Computed values

| crystal | space group | case | method | remark | frequency below which phonons carry 50% of the heat [THz] | phonon mean free path (MFP) at which cumulative κ reaches 50% of the total [nm] |
|---|---|---|---|---|---|---|
| 3C-silicon carbide | #216 | interstitial fluorine (Fᵢ), charge -1, no free-carrier scattering, 1e20 defects/cm³, 300 K, relaxation-time approximation | PBEsol (partly with r2SCAN force constants) + T-matrix and Boltzmann transport | the same calculation in r2SCAN missed its lab check on dopants that give free carriers; the defect's scattering is probably a little low; may not be converged in the phonon mesh | 3.9 | 780 |